First-principles data

the reaction SiH2I2* → SiHI2* + H* on Si-terminated Mo3Si(110) precovered with 8.9 Cl per nm² (1.35 nm² cell) was studied in RPBE//rev-vdW-DF2 (remark: it may split as it lands; the barrier may be too high, as the path starts above the reactants' lowest state; the surface itself rearranges; the layer rearranges into a higher form than its reference, and a lower one may exist; the reactant is unbound in this method, so this means little), where its activation energy from the adsorbed reactant equals 3.88 eV.
Within r2SCAN+rVV10//rev-vdW-DF2, the reaction Al(CH3CH(CH2)CH3)3* → Al(CH3CH(CH2)CH3)2* + CH3CH(CH2)CH3* on Al/Sc-terminated Al3Sc(111) precovered with 2.0 Me-amd per nm² (2.03 nm² cell, Me-amd: N,N'-dimethylacetamidinate) (remark: the same calculation in rev-vdW-DF2 missed its lab check on clean surfaces' barriers; the layer rearranges into a higher form than its reference, and a lower one may exist) is found to have an activation energy from the adsorbed reactant of 0.48 eV, an apparent activation barrier, referenced to the gas-phase reactant of -0.18 eV and a change in apparent activation energy relative to the clean surface, both measured from the gas phase of 1.17 eV.
Within optB88-vdW//rev-vdW-DF2, Ir(hfac)(CO)2* → Ir(CF3C(O)CC(CF3)O)(CO)2* + H* on Ir(111) with 6.2 CH3 nm⁻² preadsorbed (1.61 nm² cell, hfac: hexafluoroacetylacetonate) (remark: the same calculation in rev-vdW-DF2 missed its lab check on clean surfaces' barriers; the barrier may be too high, as the path starts above the reactants' lowest state) is found to have an activation energy from the adsorbed reactant of 2.52 eV, an apparent activation barrier, referenced to the gas-phase reactant of 0.72 eV and a change in apparent activation energy relative to the clean surface, both measured from the gas phase of 2.38 eV.
the elementary step AlCl3* → AlCl2* + Cl* on the Al-terminated (110) surface of Al3Ta at a preadsorbed Al coverage of 17.2 nm⁻² (1.4 nm² cell) was studied in r2SCAN+rVV10//rev-vdW-DF2 (remark: the same calculation in rev-vdW-DF2 missed its lab check on clean surfaces' barriers; the saddle has no imaginary mode on a rigid slab), where its activation energy from the adsorbed reactant equals 0.42 eV, its apparent activation barrier, referenced to the gas-phase reactant equals -0.79 eV and its change in apparent activation energy relative to the clean surface, both measured from the gas phase equals 1.01 eV.
the reaction Ru(acac)3* → Ru(CH3C(O)CC(CH3)O)(acac)2* + H* on Al-terminated RuAl(100) precovered with 11.2 H per nm² (1.61 nm² cell, acac: acetylacetonate) was studied in RPBE//rev-vdW-DF2 (remark: the barrier may be far too high, as the path may not begin at the reactant's lowest pose), where its activation energy from the adsorbed reactant equals 3.65 eV.
the dissociation step *CH3OH → *CH3 + *OH on the (100) facet of Rh was studied in optB88-vdW//rev-vdW-DF2 (remark: the same calculation in rev-vdW-DF2 missed its lab check), where its activation energy from the adsorbed reactant equals 1.40 eV and its apparent activation barrier, referenced to the gas-phase reactant equals 0.69 eV.
Within r2SCAN+rVV10//rev-vdW-DF2, the dissociation step *Mo(CH2CHCH2)(CO)2 → *Mo(CO)2 + *CH2CHCH2 on the (111) facet of Mo (remark: the same calculation in rev-vdW-DF2 missed its lab check; the barrier may be far too high, as the path may not begin at the reactant's lowest pose) is found to have an activation energy from the adsorbed reactant of 0.71 eV.
Within optB88-vdW//rev-vdW-DF2, acac ligand detachment from Ru(acac)3* to give Ru(acac)2* + acac* on Ru(10-15) with O preadsorbed at 5.9 × 10¹⁴ atoms/cm² (1.69 nm² cell, acac: acetylacetonate) (remark: the same calculation in rev-vdW-DF2 missed its lab check on clean surfaces' barriers; the layer rearranges into a higher form than its reference, and a lower one may exist; the search may have missed a lower arrangement of the layer) is found to have an activation energy from the adsorbed reactant of 0.68 eV and an apparent activation barrier, referenced to the gas-phase reactant of -2.77 eV.